DFT results

Task: estimate the DFT (r2SCAN) result for the (0001) facet of Ni2Rh3Pt10Ag3 [P-3m1, trigonal].
Answer: surface formation energy 1.21 J/m^2

Task: estimate the DFT (r2SCAN) result for the (11-23) facet of Lu2O3 [R-3c, rhombohedral].
Answer: surface formation energy 1.68 J/m^2

Q: What does DFT (r2SCAN) give for the (100) surface of Nb7Mo4ReO32 [P1] (remark: may be polar)?
A: The surface formation energy is 0.70 J/m^2.

Task: estimate the DFT (r2SCAN) result for the (1-12) facet of Sr2Ru3O10 [P1, triclinic].
Answer: surface formation energy 0.59 J/m^2